Li₂SnGeTe₄ (Fmm2) by PBEsol (remark: doubtful: it relaxed to a cell whose proportions differ from the given one's by over 8%) -> density of states within about 0.2 eV of the Fermi energy 0.086 states/eV per atom, shear modulus (VRH average) 9.62 GPa, E_VRH 24.81 GPa, Hill-averaged Poisson ratio 0.289, longitudinal sound velocity vl (polycrystalline) 2.544 km/s, aggregate shear-wave velocity VS 1.385 km/s
MgPt2Al (P4/mmm) by mBEEF -> density of states within about 0.2 eV of the Fermi energy 0.254 states/eV per atom, Fermi velocity averaged over the Fermi surface 7.837 10⁵ m/s
TaNbRu₃ (Cmcm) by LDA (VWN) -> density of states within about 0.2 eV of the Fermi energy 0.683 states/eV per atom
HfCuSn (P4/nmm) by AM05 -> density of states within about 0.2 eV of the Fermi energy 0.398 states/eV per atom
Zr₄InB₂Se (P6̄m2) by LDA -> density of states within about 0.2 eV of the Fermi energy 0.509 states/eV per atom
HfTa₂W₃ (Cmm2), at the lattice parameters of TiTa₂W₃ by LDA -> density of states within about 0.2 eV of the Fermi energy 0.825 states/eV per atom
TiAl3-type Pd₃In, under biaxial strain of -1% in the (110) plane by r2SCAN -> density of states within about 0.2 eV of the Fermi energy 0.357 states/eV per atom, Fermi velocity averaged over the Fermi surface 7.357 10⁵ m/s, energy difference ΔE with respect to the unstrained lattice 2.025 meV per atom, mean in-plane normal stress in the tension-positive convention -2.011 GPa
Sn₂Te (P6₃/mmc) by rev-vdW-DF2 -> density of states within about 0.2 eV of the Fermi energy 0.492 states/eV per atom
NbNi₅ (F4̄3m), under an applied pressure of 4 GPa by LDA -> density of states within about 0.2 eV of the Fermi energy 0.724 states/eV per atom
RhNi₂Co₃ (P4/mmm) by r2SCAN -> density of states within about 0.2 eV of the Fermi energy 0.847 states/eV per atom, spin polarization near the Fermi level -61.68 %, maximum spin magnetic moment on a single atom 2.074 μB
Mg2Y3Sc (P4/mmm), +1.5% uniaxial strain along [100] by HSE06 -> density of states within about 0.2 eV of the Fermi energy 1.031 states/eV per atom
Cd3SeTe2 (P-3m1) by LDA -> density of states within about 0.2 eV of the Fermi energy 0.410 states/eV per atom
Mg2TiCu (I4/mmm) by BLYP -> density of states within about 0.2 eV of the Fermi energy 0.673 states/eV per atom
LaYPt₂B₂N₂ (P4mm) by HSE06 -> density of states within about 0.2 eV of the Fermi energy 0.206 states/eV per atom
TaAl2 (P6/mmm) by TM -> density of states within about 0.2 eV of the Fermi energy 0.718 states/eV per atom, Fermi velocity averaged over the Fermi surface 3.645 10⁵ m/s
Mn₂CoGa (F4̄3m) by LDA (remark: doubtful) -> density of states within about 0.2 eV of the Fermi energy 0.312 states/eV per atom, Fermi velocity averaged over the Fermi surface 1.730 10⁵ m/s, spin polarization near the Fermi level 67.89 %, maximum spin magnetic moment on a single atom 2.208 μB